{"compound": "hcp Ni", "space_group": "P63/mmc", "system": "Cu substituting for Ni, 1 in 36", "method": "r²SCAN+rVV10", "substitution energy [eV]": 0.19}
{"compound": "ScTi2PtN(100)", "space_group": "No. 140", "system": "film thickness 5.7 Å", "method": "r2SCAN", "surface energy γ [J/m²]": 2.03}
{"compound": "cesium strontium fluoride", "space_group": "No. 127", "system": "neutral F vacancy defect (v_F) (4-fold site), simulation box of 40 atoms", "method": "r²SCAN+D3(BJ)", "total magnetic moment per cell [μB]": 1, "maximum site-projected spin moment [μB]": 0.029}
{"compound": "TiAu2Cu", "space_group": "No. 123", "method": "EAM (force field)", "remark": "doubtful: it relaxed to a cell whose proportions differ from the given one's by over 8%", "K_0 [GPa]": 120}
{"compound": "Y2ScZn(110)", "space_group": "No. 99", "system": "film thickness 7.3 Å", "method": "PBEsol", "WF [eV]": 3.17}
{"compound": "Ta3C2", "space_group": "R-3m", "method": "SCAN+rVV10", "electronic DOS in a window of about ±0.2 eV centered on the Fermi energy [states/eV per atom]": 0.275}
{"compound": "FeCo2Pt", "space_group": "No. 99", "system": "neutral Fe vacancy defect (v_Fe), 32-atom cell, chemical potentials of the pure elements", "method": "optPBE-vdW", "remark": "doubtful: it includes the strain energy of another functional's geometry", "formation energy E_f [eV]": 1.38}
{"compound": "dihafnium sulfide", "space_group": "No. 194", "system": "Hf-site In (In_Hf), sublattice concentration 1/16", "method": "LDA", "remark": "doubtful: it includes the strain energy of another functional's geometry", "substitution energy [eV]": 1.12}
{"compound": "Hf2Ga2Al(100)", "space_group": "No. 43", "system": "film thickness 9.3 Å", "method": "PBEsol", "WF [eV]": 4.07}
{"compound": "PtNi3Al6(11-20)", "space_group": "No. 156", "system": "film thickness 6.1 Å", "method": "HSE06", "remark": "doubtful", "electronic DOS in a window of about ±0.2 eV centered on the Fermi energy [states/eV per atom]": 0.371}
{"compound": "Ca4Cu3Al", "space_group": "No. 25", "system": "neutral Al vacancy defect (v_Al), 32-atom cell, chemical potentials of the pure elements", "method": "r2SCAN", "formation energy E_f [eV]": 0.80}
{"compound": "LiBaAlF6", "space_group": "P312", "system": "(11-20) surface, 10.3 Å film", "method": "SCAN+rVV10", "E_vac − E_VBM [eV]": 8.30}